Computed values

reaction Ru(C6H6)(chd)* → Ru(chd)* + C6H6* on Ru(0001) precovered with 7.5 O per nm², 1.59 nm² cell, chd: 1,3-cyclohexadiene; r2SCAN+rVV10//rev-vdW-DF2 (remark: the same calculation in rev-vdW-DF2 missed its lab check on clean surfaces' barriers; the clean surface's value is doubtful; DFT didn't follow the whole path; the saddle is mainly another motion than the bond's breaking); transition-state energy relative to that on the clean surface, both referenced to the gas phase: 0.51 eV